First-principles data

## slab model of the orthorhombic Pca21 Hf0.5Zr0.5O2 (111) surface (free-standing, 6 cation layers), polar axis c, Hf and Zr in alternate planes, with 1 × (OH⁻ added on the positive face and H⁺ added on the negative face), doped with 1 Sr for Hf and 1 O vacancy per 45 Å² cell, dopants in the outermost cation layer at the polarization's negative face
r²SCAN+rVV10 results
remark: this method missed its lab check; includes a lasting rearrangement of the host; the doped film is only metastable with the dopants in the middle; includes a rearrangement of a face with the dopants in the middle
E_seg, energy with the dopant at the segregated site minus that with it at the film center: -2.459 eV per Sr